wurtzite AlN with Mg on 8.33% of the cation sites and Zr on 8.33% of the cation sites, (0001) film at -3% biaxial strain, one quasi-random Al40Mg4Zr4N48 cell, lowest unconstrained path found for polarization reversal in 48 formula units
functional: r2SCAN+rVV10
remark: not checked against measurements
barrier height for polarization switching: 90.6 meV per formula unit

GaN(101̄0) (clean surface), surface Ga atom (bonded to 3 N, and to C of the adsorbate; 0.2 Å above the adsorbate-free surface's top heavy atom) beside reacted Pt(MeCp)Me3 (split into C8H13Pt (on Ga and N) and CH3 (on Ga)), surface concentration Γ = 1.01 nm⁻²
functional: HSE06 ΔSCF on r2SCAN+rVV10 geometries
remark: its lab check passed, but had no case like this; other products may be lower
Ga 2p3/2 relative binding energy (substrate line set to zero): -0.05 eV

α-AlF3(11-20), ligand transfer F* + Al(CH3)3 → CH3* + AlF(CH3)2, which hands CH3 to a top Al atom (originally bonded to 5 F), 1.39 nm² cell
functional: ωB97M-V//r2SCAN+rVV10
remark: not checked against measurements
ΔE of the deepest bound state found vs. the separated reactants: -2.74 eV
energy of the separated products relative to the most strongly bound state found: 2.39 eV

conversion of aqueous [Ga(NO₃)₂(H₂O)₄]⁺ and NO₃⁻ into dissolved [Ga(NO₃)₃(H₂O)₃] plus H₂O, ligand, in any protonation state: nitrate
functional: ωB97M-V/C-PCM//B3LYP-D4 with no outer waters
remark: the same calculation in ωB97M-V/SMD missed its lab check
log₁₀ K_bind (25 °C): 5.1

tetragonal GeO₂, N(O)-N(O) pair, charge +1, spin 1/2, about C1 symmetry, nucleus: O with 3 Ge at 1.85 to 1.93 Å, 2.43 Å from the atom with the most spin
functional: DFT-HSE06
remark: this charge is never the stable one
smallest-magnitude principal value of the ¹⁷O hyperfine tensor: -4.97 MHz
principal component of A(¹⁷O) with the second-largest magnitude: -5.27 MHz
principal component of A(¹⁷O) with the largest absolute value: -18.3 MHz
core-polarization contribution to the ¹⁷O isotropic hyperfine coupling constant: 3.02 MHz

ZrN (Fm-3m), interstitial Br, Br takes a site of N and pushes that atom out, under 1 bar each of HBr and H2, if no compound forms
functional: PBEsol on rescaled r2SCAN geometries
remark: not checked against measurements; the small cell strains the interstitial, raising its energy
log₁₀ solubility of Br (Br/host atomic ratio) at 100 °C: -132.8
log₁₀ solubility of Br (Br/host atomic ratio) at 400 °C: -75.8
log₁₀ solubility of Br (Br/host atomic ratio) at 800 °C: -49.4

clean β-Ga₂O₃(010) slab, Si atom (in C4H12N2Si; bonded to 2 N, and to 2 O of the surface) of reacted SiH(NMe2)3 (split into C4H12N2Si (on Ga and O), H (on Ga) and C2H6N (on Ga)), surface concentration Γ = 0.73 nm⁻²
functional: r2SCAN on r2SCAN+rVV10 geometries
remark: the surface is metastable, as it has a lower form; other products may be lower
atoms-in-molecules (AIM) charge on Si in the ground state: 3.11 e
Bader charge on core-ionised Si, counting the hole's positive charge: 3.15 e
ΔN_Bader of the adsorbate (core-hole state minus ground state, overestimates charge transfer): 0.43

pristine Ir(111) slab, band of the antisymmetric Si-C stretch of CH3 bonded to Si (mixed with the rock of CH3 bonded to Si; one mode per cell) at the reacting site after the step SiMe3* → SiMe2* + Me* (earlier: SiMe3(NMe2) dissociates at its bond to NMe2), 1.0 nm² surface cell
functional: DFT-PBEsol
remark: not checked against measurements; the product may have lower forms
per-cell infrared absorption intensity for light polarized normal to the surface: 0.0 km/mol

N-incorporated SiO₂ on 4H-SiC(112̄0), O atom (bonded to 2 Si at 1.64 Å with an angle of 123°; 5.3 Å from the defect's centre; 3.8 Å into the amorphous SiO2 from the interface) at interstitial H (charge +1; at the interface) in a stack
functional: PBEsol ΔSCF on HSE06 geometries
remark: atoms' shifts narrowly missed their lab check; one small model of the interface
O 1s CLS vs. the same atom with the defect absent: 0.33 eV
initial-state contribution to the O 1s core-level shift relative to the same atom without the defect: 0.31 eV
O 1s ΔBE, final-state part (with defect minus without, same atom): 0.02 eV

amorphous InGaZnO4 with 6.9 OH per nm², reaction O-HfCl3* + H2O → O-HfCl2(OH)* + HCl (co-reactant's ligand exchange; following O-H* + HfCl4 → O-HfCl3* + HCl; the grafted Hf is bonded to one O and one OH of the surface), 1.16 nm² cell
functional: HSE06-D3(BJ)//r2SCAN+rVV10
remark: not checked against measurements; one patch of a glass that a learned potential made; other bonds change too; the reference surface relaxed to a lower form
E_ads before reaction (negative = bound): -1.11 eV
ΔE_rxn from the separated reactants to the separated products: 0.43 eV
energy change from separated reactants to products still adsorbed on the surface: -0.21 eV
energy needed to release the adsorbed product into the gas phase: 0.64 eV

reaction Ru(C6H6)(chd)* → Ru(chd)* + C6H6* on Ru(10-15) precovered with 5.9 O per nm², 1.69 nm² cell, chd: 1,3-cyclohexadiene
functional: RPBE//rev-vdW-DF2
remark: the layer rearranges into a higher form than its reference, and a lower one may exist; an adsorbate's ring lies on the surface, and has nearly left its metal; the search may have missed a lower arrangement of the layer
reaction barrier measured from the adsorbed reactant: 0.13 eV

HfSiO4 (I41/amd), Ti on Hf's site next to a vacancy of O, charge -2, spin 1, about Cs symmetry, nucleus: O with 1 Si at 1.58 Å and 1 Hf at 1.99 Å, 2.89 Å from the atom with the most spin
functional: r2SCAN on HSE06 geometries
remark: in a test radical the isotropic part was over 25% off the all-electron value
¹⁷O isotropic hyperfine coupling constant: -4.54 MHz
anisotropic ¹⁷O hyperfine coupling constant b (A∥ = a + 2b): -0.93 MHz